Calculated properties

With transition-state theory on rev-vdW-DF2//r2SCAN+rVV10, we obtain for the reaction C5H7O2* + H2O → Hacac + OH* at a full inhibitor layer of acetylacetone (enol) (bound by Hacac → C5H7O2* + ½ H2; 3.4 per nm²) on clean TiN(100) surface (surface cell area 1.78 nm², p = 10 Pa) (remark: r2SCAN+rVV10 missed its lab check on layers' densities and losses; no saddle was found) a log10 of the reactive uptake coefficient at 250 °C of -3.8.